Task: estimate the r2SCAN result for Li9Ca2AlNF13 (I4mm).
Answer: D_calc 2.96 g/cm^3, decomposition energy ΔEd (compound minus competing phases) 36 meV atom⁻¹ and cohesive energy (E_coh) 4.73 eV atom⁻¹